1. YSc2N3 in P2/m: HSE06 theoretical electronic band gap 0.9 eV